First-principles data

crystal; case; method; remark; result
bare TiN(100); "MoO2Cl2 adsorbed on a full inhibitor layer of acetic acid (bound by AcOH → C2H3O2* + ½ H2; 5.6 per nm²), less one molecule per cell,, 1.78 nm² cell"; optB88-vdW//r²SCAN+rVV10; not checked against measurements; molecular adsorption energy (negative if bound) -2.64 eV
amorphous HfO2 with 6.7 OH per nm²; "reaction O-H* + HfCp(NMe2)3 → O-Hf(C5H5)(NMe2)2* + HNMe2 (HfCp(NMe2)3 = (cyclopentadienyl)tris(dimethylamido)hafnium) at a full inhibitor layer of trimethoxy(phenyl)silane (bound by SiPh(OMe)3 + H* → SiC8H11O2* + CH4O; 2.5 per nm²), less one molecule per cell,, 1.19 nm² cell, gas at 10 Pa"; transition-state theory on optB88-vdW//r²SCAN+rVV10; "not checked against measurements; a surface atom is drawn up, over an unknown barrier; an unconfirmed saddle; one patch of a glass that a learned potential made; the reference layer relaxed to a lower form; the top may be a constrained point on the way into the layer; with estimated vibrations"; "Arrhenius activation energy of the reaction from the adsorbed state (250 °C) 1.31 eV; log10 of the rate constant of the reaction from the adsorbed state in s⁻¹ (250 °C) -1.9; log10 of the reverse rate constant in s⁻¹ (250 °C) 8.2; log10 of the reaction probability per collision (250 °C) -8.7"
bare Ru(0001) surface; "reaction 2 PC8H18O3* → P2C16H34O5* + H2O* at a full inhibitor layer of octylphosphonic acid (bound by OctPO3H2 → PC8H18O3* + ½ H2; 5.7 per nm²), 1.57 nm² of surface per supercell"; r²SCAN+rVV10; the reference surface relaxed to a lower form; "Bader charge of the reacting Ru atom at the transition state 0.15 e; Bader charge of the reacting P atom at the transition state 3.19 e; Bader charge of the reacting O atom at the transition state -1.22 e"
amorphous SiO2 surface bearing 4.1 OH groups per nm²; "reaction O-H* + Ru(tmm)(CO)3 → O-Ru(CO)3(tmm·H)* (Ru(tmm)(CO)3 = tricarbonyl(trimethylenemethane)ruthenium) at a full inhibitor layer of (dimethylamino)dimethyl(octyl)silane (bound by SiMe2(nOct)(NMe2) + H* → SiC10H23* + C2H7N; 2.8 per nm²), less one molecule per cell,, surface cell area 1.45 nm², p = 10 Pa"; transition-state theory on r²SCAN+rVV10; "not checked against measurements; one patch of a glass that a learned potential made; the reference layer relaxed to a lower form; the slab has a lower form; with estimated vibrations"; "Arrhenius activation energy of the reaction from the adsorbed state (250 °C) 1.64 eV; log10 of the prefactor of the reaction from the adsorbed state in s⁻¹ (250 °C) 12.0; log10 of the rate constant of the reaction from the adsorbed state in s⁻¹ (250 °C) -3.8; log10 of the reverse rate constant in s⁻¹ (250 °C) 0.1; log10 of the forward rate per site in s⁻¹, ignoring the reverse reaction (250 °C) -11.4"